DFT results

Task: estimate the PBEsol ΔSCF on r2SCAN geometries result for Mg on In's site next to Mg on In's site in bixbyite In2O3 (Ia-3) (charge 0, on the In site with 6 O at 2.13 to 2.23 Å, atom: Mg with 6 O at 2.04 to 2.12 Å, part of the defect) (remark: such values missed their lab check, which had only other elements; the frozen core may make Mg's shifts 10 to 20% too large).
Answer: Mg 2p core-level binding energy shift relative to substitutional Mg on the In site in charge state -1 0.34 eV

Q: What does HSE06 ΔSCF on r2SCAN+rVV10 geometries give for a Si atom (in C2H7NSi; bonded to H and N, and to N of the surface) of the adsorbed product of the step N-SiH(NMe2)2* + H → N-SiH(NMe2)* + HNMe2 (earlier: SiH(NMe2)3 binds at N-H and loses NMe2 as HNMe2) on β-Si₃N₄(0001) termination carrying 6.0 NH₂ + 6.0 NH per nm² (coverage 0.67 × 10¹⁴ cm⁻²) (remark: not checked against measurements; the product may have lower forms)?
A: The Si 2p3/2 BE shift relative to Si bonded to H and 3 N in gaseous SiH(NMe2)3 is -1.43 eV.

Task: estimate the PBEsol result for diffusion of the pair of substitutional Sn and a vacancy on Si sites along the coincidence interface of tetragonal MoSi2(110) with Ti-terminated TiN(111) (matched at 4:9 surface cells, rotated by 0.1°, TiN strained by 0.9% and 0.6%) (remark: the same calculation in r2SCAN missed its lab check; an idealized interface).
Answer: ΔEm ([-111]) 2.61 eV, in-plane migration barrier perpendicular to [-111] 2.61 eV and lowest-direction migration energy relative to bulk 1.74 eV

Task: estimate the optB88-vdW//rev-vdW-DF2 result for Cu(P(CH3)3)Cp adsorbed on Al/Cu-terminated η2-CuAl(001) (axes b < c < a) (remark: the same calculation in rev-vdW-DF2 missed its lab check on binding energies).
Answer: Gibbs free energy change on adsorption (harmonic) at 200 °C and 10 Pa -0.64 eV, Gibbs free energy change on adsorption (harmonic) at 300 °C and 10 Pa -0.36 eV and Gibbs free energy change on adsorption (harmonic) at 400 °C and 10 Pa -0.07 eV

Q: What does optB88-vdW//rev-vdW-DF2 give for the reaction Si3H8* → SiH3SiHSiH3* + H* on Ni/Si-terminated NiSi(111) precovered with 6.9 Cl per nm² (1.16 nm² cell) (remark: not checked against measurements; an adsorbed state may be short-lived; the layer rearranges into a higher form than its reference, and a lower one may exist)?
A: The ΔE_rxn (species adsorbed separately) is 0.02 eV.

Q: What does r2SCAN+rVV10 give for an anatase cell of 16 TiO₂ units with 1 Lu and 1 Ta occupying Ti positions (lowest in energy of the configurations tested, no applied stress, space group Pm) (remark: not checked against measurements)?
A: The avg. bond distance for Ti is 1.949 Å, the shortest Ti bond length is 1.856 Å, the Ti-site ECoN is 5.9, the largest deviation of Ti from its ideal lattice site is 0.14 Å, the avg. bond distance for Lu is 2.107 Å and the shortest Lu bond length is 2.065 Å.

Q: What does r2SCAN give for Ca migration by the interstitial mechanism in cubic Y2O3 (Ia-3) (path: the lowest for long-range travel, charge +2) (remark: not checked against measurements)?
A: The migration energy barrier is 1.65 eV, the volume of migration, defined as +∂Em/∂p is 5.6 Å^3, the lowest slope of migration energy vs. tensile biaxial strain in the (001) plane among hop orientations is -183 meV/%, the strain derivative of the migration barrier for biaxial strain in the (001) plane (tensile positive), maximum over orientations is 32 meV/%, the minimum strain derivative of the migration barrier over orientations, uniaxial stress along [110] (tensile strain positive) is -154 meV/% and the maximum strain derivative of the migration barrier over orientations, uniaxial stress along [110] (tensile strain positive) is 55 meV/%.

Task: estimate the r2SCAN result for a (111) slab of aluminum nitride (AlN) (F-43m) (stepped cleavage, slab 20.2 Å thick, in-plane lattice vectors of 6.18 and 6.18 Å at 60° to each other, aluminum atom 2.41 Å deeper than the top atom of one face) (remark: may depend on the slab's thickness).
Answer: QTAIM atomic charge 2.40 e and minimum Al-N distance 1.81 Å